Computed values

TASK predicts that the (010) face of Ga2InSb3 (space group Cmc21, no. 36) (d_slab = 11.4 Å) has an ionization potential of 4.57 eV.